{"formula": "La2SSe2", "sg": "Cmcm", "xc": "DFT-r2SCAN", "formation energy [eV per atom]": -2.40}